DFT results

| compound | symmetry | functional | result |
|---|---|---|---|
| Hf<sub>3</sub>CN<sub>2</sub> | #164 | r²SCAN | interband ε2 (3 eV) 2.5; interband ε2 (5 eV) 6.6 |
| Na<sub>2</sub>BaTi<sub>2</sub>Si<sub>4</sub>O<sub>14</sub> | #46 | HSE06 | calculated band gap 5.3 eV |
| C<sub>14</sub>H<sub>9</sub>CuN<sub>6</sub>S | #2 | r²SCAN + spin-orbit coupling | valence spin splitting 0.00 meV; valence spin splitting coefficient α 0.00 eV Å; conduction spin splitting 0.00 meV; conduction spin splitting coefficient α 0.00 eV Å |
| MgBrCl | #11 | r²SCAN | r2SCAN gap without the coupling 5.55 eV |
| Ba<sub>3</sub>InGa | #12 | r²SCAN | resistivity times mean free path along worst axis 184 ×10⁻¹⁶ Ω m²; spin polarisation of current -16 % |
| CuZn4Al | Fmmm | r²SCAN | resistivity times mean free path along worst axis 16.0 ×10⁻¹⁶ Ω m² |
| C14H12ClIN2O3 | P-1 | r²SCAN+rVV10 | nearest neighbours (H–N) 1.03 Å; nearest neighbours (H–O) 1.04 Å; nearest neighbours (C–H) 1.08 Å; nearest neighbours (C–O) 1.22 Å; nearest neighbours (C–N) 1.33 Å; nearest neighbours (C–C) 1.38 Å |
| Pd<sub>4</sub>AgAu<sub>3</sub> | #10 | r²SCAN | states at the Fermi level per eV per atom of its element (Pd 4d) 0.78; states at the Fermi level per eV per atom of its element (Ag 4d) 0.048; states at the Fermi level per eV per atom of its element (Au 5d) 0.11 |
| C<sub>12</sub>H<sub>12</sub>Cl<sub>2</sub>CuN<sub>8</sub>O<sub>8</sub> | #12 | r²SCAN+rVV10 | electrons per atom (filled shells, Cu 3d) 9.3; band centre from the valence band top (filled shells, Cu 3d) -2.78 eV; electrons per atom (filled shells, C 2p) 2.5; band centre from the valence band top (filled shells, C 2p) -5.72 eV; electrons per atom (filled shells, O 2p) 4.7; band centre from the valence band top (filled shells, O 2p) -4.43 eV |
| CrPuO<sub>6</sub> | #5 | r²SCAN+rVV10 | sizes of spin moments (with spin-orbit coupling, Pu) 1.52 μB; net spin moment (with spin-orbit coupling) 1.89 μB per formula unit |
| Ni5AuGa4 | P4/mmm | r²SCAN | permittivity at 633 nm (ε1) -5.4; permittivity at 633 nm (ε2) 11 |
| Sc<sub>3</sub>RuIn | #69 | r²SCAN | mean Bader basin volume (Sc) 13.2 Å³; mean Bader basin volume (Ru) 31.5 Å³; mean Bader basin volume (In) 35.4 Å³ |
| Ba<sub>5</sub>LaTe<sub>6</sub> | #12 | r²SCAN+rVV10 | states at Fermi level with spin-orbit coupling 0.27 per eV per atom |
| TiS<sub>2</sub>I<sub>2</sub> | #12 | r²SCAN+rVV10 | electron mass (along b) 2.0 m_e; electron mass (at 8° from [101]) 2.6 m_e; electron mass (at 6° from [10−1]) 8.8 m_e |
| Zr<sub>3</sub>Ir<sub>2</sub>Si<sub>3</sub> | #63 | r²SCAN | nearest neighbours (Ir–Si) 2.38 Å; nearest neighbours (Zr–Si) 2.73 Å |
| CdGaSbSe | #160 | r²SCAN+rVV10 | electron density of states mass 0.064 m_e; effective density of conduction states at 300 K 4e+17 per cm³; distance to the next conduction band 0.64 eV; hole mass 0.34 m_e; hole density of states mass 0.83 m_e; effective density of valence states at 300 K 1.9e+19 per cm³ |
| Sc<sub>3</sub>CuAu<sub>2</sub> | #123 | r²SCAN | field gradient Vzz (Cu) 1.47 ×10²¹ V/m²; field gradient's asymmetry (Cu) 0.00; quadrupole coupling size (Cu) 7.84 MHz; highest NQR line (Cu) 3.92 MHz |
| Zr3Ti | Imm2 | r²SCAN | states at the Fermi level 0.93 per eV per atom |
| Tb<sub>7</sub>FeI<sub>12</sub> | #148 | r²SCAN+rVV10 | mean electron effective mass 1.90 electron masses |
| C<sub>10</sub>H<sub>11</sub>NO<sub>2</sub>S | #2 | r²SCAN+rVV10 shifted to the HSE06 gap | refractive index at long wavelengths 1.77; electronic permittivity 3.14; refractive index at 589 nm 1.81; birefringence at long wavelengths 0.225; birefringence at 589 nm 0.248; Abbe number 26 |
| CrRh<sub>6</sub>Ir | #123 | r²SCAN | mean Bader basin volume (Cr) 9.7 Å³; mean Bader basin volume (Rh) 14.1 Å³; mean Bader basin volume (Ir) 15.2 Å³ |
| MgPd<sub>4</sub>Sn<sub>3</sub> | #139 | r²SCAN | formation energy -0.5 eV per atom |
| Cs<sub>6</sub>PbBr<sub>8</sub> | #148 | r²SCAN+rVV10 shifted to the HSE06 gap | refractive index at 589 nm (across c) 1.80; refractive index at 589 nm (along c) 1.79 |
| Ti<sub>3</sub>NbGa<sub>2</sub>N<sub>2</sub> | #156 | r²SCAN | reflectance (450 nm) 52 %; reflectance (550 nm) 56 %; reflectance (633 nm) 51 %; reflectance (650 nm) 51 % |